GGA-PBEsol run on In2GaAlN4 [I-4], Ti substituting for In (site 2 of 2), 1 in 8 finished: lattice constant a = 4.720 Å, cell length c = 9.250 Å, mean distance between the dopant and its 4 nearest neighbours = 1.968 Å, lattice volume change on a per-atom basis = -0.820 %
PBE+D3(BJ) run on W3MoS4Te4 [Pm], As_S (site 2 of 4), substitution level 1/8 finished: substitution energy = 1.42 eV